formula	space group	case	functional	calculated energy gap [eV]
orthorhombic K2S3	Cmc21	-	HSE06+D3(BJ)	2.4
monoclinic GeSn2N4(010) slab	P21/m	8.3 Å film	HSE06	1.1